At the HSE06 hybrid DFT level, Sr<sub>2</sub>CoPtO<sub>6</sub> (I4/m, tetragonal) shows a net moment of 0.3 μB per atom.
According to MACE-MPA-0 (machine-learned potential), the (100) surface of LuCuO3 (Pnma) (6.1 Å film) has a surface energy of 0.9 J/m².
According to rev-vdW-DF2, V<sub>Se</sub><sup>×</sup> in NbBSe (R-3m, rhombohedral) (24-atom cell) has a density of states within about 0.4 eV of the Fermi level of 0.270 states/eV per atom.
At the DFT (PBEsol) level, Ti<sub>4</sub>Co<sub>3</sub>Pt (C2/m, monoclinic) shows a volume of 13 Å³ per atom.
At the r2SCAN meta-GGA level, a neutral Co-on-Zr antisite (14-fold site) in Zr6CoSe2 (P31m) (27-atom cell) (remark: doubtful) shows a density of states within about 0.4 eV of the Fermi level of 0.642 states/eV per atom, a spin polarisation near the Fermi level of -2.34 %, a net spin moment of the cell of 1.801 μB and a largest spin moment on one atom of 1.775 μB.
According to rev-vdW-DF2, an isolated sheet of HfCrS<sub>2</sub>Te<sub>2</sub> (P2/m, monoclinic) (1 layer) has a net moment of 0.4 μB per atom.
According to DFT (PBEsol), the (100) surface of Ta4Ir (I4/m) (10.7 Å film) has a work function of 3.9 eV.
At the r2SCAN+D3(BJ) level, a (110)-oriented Y<sub>3</sub>AgZn<sub>2</sub> surface (P4/mmm, tetragonal) (10.0 Å film) shows a calculated band gap of 0.0 eV.